According to ωB97M-V without VV10//ωB97X-D3(BJ), gaseous Si(nPr)F2 (name: difluoro(propyl)silicon) (remark: not checked against measurements) has a rotationally averaged electronic polarisability in the static limit of 9.83 Å3.